Simulation summary

film of trigonal Se(101̄0) on monoclinic MnPS₃(001) | r2SCAN+rVV10 | interfacial work of separation: 0.209 J m-2 | d_min (film–substrate): 3.37 Å | interface dipole potential step ΔV: 0.0909 eV
film of orthorhombic BaZnOS(011) on X₁-La₂SiO₅(100) | r2SCAN+rVV10 | interfacial work of separation: 0.789 J m-2 | d_min (film–substrate): 1.97 Å | interface dipole potential step ΔV: 0.616 eV
film of cubic Ca(110) on perovskite YScO₃(100) | r2SCAN+rVV10 (remark: this method failed a lab check: work of separation) | interfacial work of separation: 1.34 J m-2
Fm-3m TiN(100) on Fm-3m PbSe(100) | r2SCAN+rVV10 (remark: this method failed a lab check: work of separation) | interfacial work of separation: 0.872 J m-2
film of cubic MgSe₂(100) on cubic NaBr(100) | r2SCAN+rVV10 | interfacial work of separation: 0.213 J m-2 | d_min (film–substrate): 3.03 Å | interface dipole potential step ΔV: 0.995 eV
film of hexagonal Hf₂S(101̄2) on orthorhombic Ru₅Si₃(010) | r2SCAN+rVV10 | interfacial work of separation: 4.54 J m-2 | d_min (film–substrate): 2.51 Å | contact potential difference V_CPD: -0.604 eV
Pm-3m AuZn(110) on Fm-3m Cu(110), fit 2 | r2SCAN+rVV10 | interfacial work of separation: 2.88 J m-2 | d_min (film–substrate): 2.45 Å | contact potential difference V_CPD: 0.399 eV
R-3 ZnPdF6(11-20) on P42/mnm GeO2(100) | r2SCAN+rVV10 | interfacial work of separation: 0.703 J m-2 | d_min (film–substrate): 1.94 Å | interface dipole potential step ΔV: -0.161 eV
film of fcc Cu(110) on tetragonal Cu₂ZnSiTe₄(110) | r2SCAN+rVV10 (remark: this method failed a lab check: work of separation) | interfacial work of separation: 1.51 J m-2
film of cubic BaMoO₃(110) on hexagonal InGaO₃(112̄0) | r2SCAN+rVV10 (remark: this method failed a lab check: work of separation) | interfacial work of separation: 1.62 J m-2
film of orthorhombic BaSi₂O₅(100) on cubic Li₂Te(111) | r2SCAN+rVV10 | interfacial work of separation: 0.860 J m-2 | d_min (film–substrate): 1.83 Å | interface dipole potential step ΔV: -1.47 eV
P63/mmc LiO(10-12) on F-43m YPtSb(100) | r2SCAN+rVV10 | interfacial work of separation: 3.06 J m-2 | d_min (film–substrate): 1.97 Å | interface dipole potential step ΔV: 0.634 eV
film of α-BiTaO₄(010) on cubic Si(110) | r2SCAN+rVV10 | interfacial work of separation: 1.64 J m-2 | d_min (film–substrate): 1.64 Å | interface dipole potential step ΔV: -2.83 eV
Bi(0001) on a Mo-terminated MoC(0001) substrate | r2SCAN+rVV10 | interfacial work of separation: 1.49 J m-2 | equilibrium wetting angle θeq: 0 ° | film–substrate separation: 2.58 Å
film of α-B₆O(011̄2) on monoclinic HfS₃(001) | r2SCAN+rVV10 | interfacial work of separation: 1.41 J m-2 | d_min (film–substrate): 1.94 Å | interface dipole potential step ΔV: -0.178 eV
Fm-3m ZrO2(111) on P63/mmc GaS(0001), fit 2 | r2SCAN+rVV10 | interfacial work of separation: 0.278 J m-2 | d_min (film–substrate): 3.06 Å | interface dipole potential step ΔV: -0.00714 eV
film of rock-salt NaI(110) on tetragonal CuGaS₂(110) | r2SCAN+rVV10 | interfacial work of separation: 0.319 J m-2 | d_min (film–substrate): 2.75 Å | interface dipole potential step ΔV: -1.19 eV
film of cubic GeTe(111) on monoclinic AlNbO₄(001), lattice match 2 | r2SCAN+rVV10 | interfacial work of separation: 0.335 J m-2 | d_min (film–substrate): 2.74 Å | interface dipole potential step ΔV: -0.0508 eV
film of fcc Ag(100) on cubic ZrC(100) | r2SCAN+rVV10 | interfacial work of separation: 1.77 J m-2 | d_min (film–substrate): 2.28 Å | contact potential difference V_CPD: 0.0923 eV
film of MAX-phase Ti₂AlN(0001) on rhombohedral Ga₂O₃(0001) | r2SCAN+rVV10 (remark: this method failed a lab check: work of separation) | interfacial work of separation: 2.88 J m-2
film of δ-NbN(100) on orthorhombic YBO₃(100) | r2SCAN+rVV10 (remark: this method failed a lab check: work of separation) | interfacial work of separation: 1.19 J m-2
film of orthorhombic BaTiO₃(100) on zinc-blende AlSb(100) | r2SCAN+rVV10 | interfacial work of separation: 1.05 J m-2 | d_min (film–substrate): 1.75 Å
film of hexagonal Mg(0001) on half-Heusler YPtSb(110) | r2SCAN+rVV10 (remark: this method failed a lab check: work of separation) | interfacial work of separation: 1.55 J m-2
film of fcc Ag(100) on rhombohedral LaCuO₂(011̄2) | r2SCAN+rVV10 (remark: this method failed a lab check: work of separation) | interfacial work of separation: 0.910 J m-2
film of fcc Al(111) on rhombohedral KPrS₂(0001) | r2SCAN+rVV10 (remark: this method failed a lab check: work of separation) | interfacial work of separation: 0.219 J m-2
film of tetragonal GeO₂(110) on cubic SrS(100), lattice match 2 | r2SCAN+rVV10 | interfacial work of separation: 0.565 J m-2 | d_min (film–substrate): 2.65 Å | interface dipole potential step ΔV: 1.34 eV
film of tetragonal HfO₂(001) on tetragonal PrSF(001) | r2SCAN+rVV10 | interfacial work of separation: 0.992 J m-2 | d_min (film–substrate): 2.25 Å | interface dipole potential step ΔV: 0.00638 eV
film of cubic TiPtSn(110) on trigonal Si₃N₄(101̄0) | r2SCAN+rVV10 | interfacial work of separation: 2.58 J m-2 | d_min (film–substrate): 1.90 Å | interface dipole potential step ΔV: -1.95 eV
Fm-3m CoSi2(111) on P-3m1 SnSe2(0001) | r2SCAN+rVV10 (remark: this method failed a lab check: work of separation) | interfacial work of separation: 1.21 J m-2
film of cubic Nb₃Ge(110) on tetragonal AlInAs₂(100) [zincblende (110)] | r2SCAN+rVV10 (remark: this method failed a lab check: work of separation) | interfacial work of separation: 3.05 J m-2
R-3m Sb2Te3(0001) on Fm-3m SrS(100) | r2SCAN+rVV10 | interfacial work of separation: 0.324 J m-2 | d_min (film–substrate): 3.53 Å | interface dipole potential step ΔV: 0.360 eV
film of rutile CoF₂(110) on tetragonal MnF₂(110) | r2SCAN+rVV10 | interfacial work of separation: 1.51 J m-2 | d_min (film–substrate): 1.97 Å | interface dipole potential step ΔV: 0.229 eV